## amorphous InGaZnO4 (cooled at 270 K/ps), In atom (with a share of the trapped electrons; neighbours O at 2.12, 2.13, 2.14 and 2.18 Å; nearest metal In at 3.08 Å; 1.67 Å from the defect) at an O vacancy (charge 0; the missing O was bonded to 2 In and 1 Ga; nearest metals In at 1.7 Å, In at 1.8 Å, Ga at 2.4 Å, Ga at 3.5 Å and In at 3.7 Å)
r2SCAN results
remark: such values missed their lab check, which had only other elements; a learned potential made the glass; includes a lasting rearrangement of the glass
¹¹⁵In NMR quadrupolar coupling parameter C_Q: 133 MHz
electric field gradient asymmetry parameter: 0.39

## amorphous In-Ga-Zn oxide (In:Ga:Zn = 3:1:2), In atom (bonded to 6 O at 2.15 to 2.30 Å), defect-free, quenched sample 3
LAK on r²SCAN geometries results
remark: such values missed their lab check, which had only other elements; a learned potential made the glass
¹¹⁵In NMR quadrupolar coupling parameter C_Q: 146 MHz

## a-InGaZnO (In:Ga:Zn = 4:2:3), In atom (bonded to 5 O; 2.78 Å from the defect) at interstitial H (charge +1; as a hydroxyl; nearest metals Ga at 2.5 Å, In at 2.5 Å, In at 2.6 Å, Ga at 2.7 Å and In at 2.8 Å)
LAK on r²SCAN geometries results
remark: such values missed their lab check, which had only other elements; a learned potential made the glass
¹¹⁵In NMR quadrupolar coupling parameter C_Q: 186 MHz

## In2O3 in the amorphous state, In atom (bonded to 6 O at 2.14 to 2.30 Å), quenched, defect-free, sample ID 1
r²SCAN with semicore states results
remark: such values missed their lab check, which had only other elements; a learned potential made the glass
¹¹⁵In NMR quadrupolar coupling parameter C_Q: -173 MHz

## a-InGaZnO (In:Ga:Zn = 10:1:1), In atom (bonded to 6 O; 3.87 Å from the defect) at an O vacancy holding two H (charge +2; as one H on metal and a hydroxyl; the missing O was bonded to 3 In and 1 Zn; nearest metals In at 1.9 Å, In at 2.3 Å, Zn at 2.6 Å, In at 2.8 Å and In at 3.4 Å)
HSE06 on r²SCAN geometries results
remark: such values missed their lab check, which had only other elements; a learned potential made the glass
¹¹⁵In NMR quadrupolar coupling parameter C_Q: -368 MHz

## amorphous In-Ga-Zn oxide (In:Ga:Zn = 4:1:1), In atom (bonded to 6 O; 2.79 Å from the defect) at interstitial H (charge -1; as a hydroxyl; nearest metals In at 2.6 Å, In at 2.6 Å, Zn at 2.7 Å, In at 2.8 Å and In at 2.8 Å)
LAK on r²SCAN geometries results
remark: such values missed their lab check, which had only other elements; a learned potential made the glass; metals trap two of the electrons, and in HSE06 such forms are almost never as stable as charge +1
¹¹⁵In NMR quadrupolar coupling parameter C_Q: -110 MHz